Computed values

Q: What does RPBE//rev-vdW-DF2 give for SiH2CH3 adsorbed on the Ni(111) surface (remark: the same calculation in rev-vdW-DF2 missed its lab check)?
A: The E_form (ref. CH4(g), SiH4(g), H2(g)) is -0.73 eV.

Task: estimate the r2SCAN+rVV10//rev-vdW-DF2 result for CH3CH2CH adsorbed on the Rh(111) surface (remark: the same calculation in rev-vdW-DF2 missed its lab check; some starts fell apart, so it may be short-lived; the slab's lower magnetic state isn't used).
Answer: formation energy referenced to gas-phase CH4 and H2 1.69 eV

Q: What does r2SCAN+rVV10//rev-vdW-DF2 give for atomic H adsorbed on Mo(110) precovered with 10.7 O per nm² (1.12 nm² cell) (remark: the same calculation in rev-vdW-DF2 missed its lab check on clean surfaces; the layer rearranges into a lower form than its reference; the layer has a lower arrangement that the search missed)?
A: The formation energy relative to H2(g) is -0.56 eV and the adsorption energy relative to that on the clean surface (positive = destabilized) is 0.25 eV.

Q: What does r2SCAN+rVV10//rev-vdW-DF2 give for AlFI adsorbed on the Al/Rh-terminated RhAl(110) surface (remark: the same calculation in rev-vdW-DF2 missed its lab check; a pose with a barely broken bond is lower; some starts fell apart, so it may be short-lived)?
A: The ΔEf [Al(s), HF(g), HI(g), H2(g) reference] is -4.46 eV.

Task: estimate the HSE06 hybrid DFT result for one added water molecule (whole or as two hydroxyls) in amorphous In2O3 (at a site beside a void where it rests at charge 0 as two hydroxyls, with O bonded to In at 2.19 Å, In at 2.20 Å, In at 2.62 Å, and O bonded to In at 2.21 Å, In at 2.23 Å, Fermi level at the conduction band minimum, against water vapour) (remark: a learned potential made the glass; not checked against measurements, and a related check on crystals missed; without dispersion; one site in one model).
Answer: formation energy in charge state 0 -0.90 eV

Q: What does r2SCAN meta-GGA give for O_i in a-In-Ga-Zn-O (In:Ga:Zn = 5:1:3) (at a site where it rests at charge 0 as a peroxide ion, with O bonded to Zn at 2.02 Å, Zn at 2.03 Å, In at 2.40 Å, and O bonded to In at 2.13 Å, In at 2.14 Å, Fermi level at the conduction band minimum, against ½O2) (remark: a learned potential made the glass; not checked against measurements, and a related check on crystals missed; one site in one model)?
A: The formation energy in charge state 0 is 0.76 eV.

Q: What does r2SCAN meta-GGA give for interstitial oxygen in amorphous InGaZnO4 quenched at 270 K/ps (at a site where it rests at charge 0 as a peroxide ion, with O bonded to Zn at 2.02 Å, Ga at 2.06 Å, and O bonded to Ga at 1.98 Å, Zn at 2.03 Å, Fermi level at the conduction band minimum, against ½O2) (remark: a learned potential made the glass; not checked against measurements, and a related check on crystals missed; one site in one model; includes a lasting rearrangement of the glass)?
A: The formation energy in charge state 0 is 0.26 eV and the formation energy in charge state -2 is -1.75 eV.

Task: estimate the optB88-vdW//rev-vdW-DF2 result for SiCl2F adsorbed on Si/Ti-terminated C54-TiSi2(131) (axes a < b < c) (remark: the same calculation in rev-vdW-DF2 missed its lab check; some starts fell apart, so it may be short-lived).
Answer: formation energy referenced to gas-phase HF, SiH4, HCl and H2 -4.92 eV